Hf0.5Zr0.5O2 with molybdenum on 12.5% of its cation sites and charge-compensating vacancies on 6.25% of its cation sites, in the polar orthorhombic Pca2_1 phase (mechanically free, single Zr14Hf12Mo4O64 SQS, monodomain, long axis as 1, polarization as 3, sign of P taken from the fluorite reference) was studied in r²SCAN (remark: not checked against measurements; the polar phase is strongly distorted; functionals disagree widely), where its piezoelectric constant d33,f of a clamped film (along c) equals -4.72 pm/V.